At the MACE-MPA-0+D3(BJ) (machine-learned potential) level, Mg_{Te} in hexagonal gallium monotelluride (1-in-16 replacement) shows a substitution energy E_sub of 1.52 eV.
According to r2SCAN+SOC, the LaScPd2 (1 1 0) surface (space group P4/mmm, #123) (11.9 Å slab) has an E_surf of 0.93 J/m^2.